Calculated properties

cubic GaAs, point defect W_Ga, charge 0, spin 1/2, about D2d symmetry, nucleus: As with 4 Ga at 2.45 to 2.46 Å, 4.71 Å from the atom with the most spin, mean of 8 alike
functional: DD-PBE0 on HSE06 geometries
remark: the ground state is unsure
⁷⁵As nuclear quadrupole coupling constant: -2.83 MHz
∫(ρ↑ − ρ↓) dV over the atom's Voronoi cell: 0.004 electrons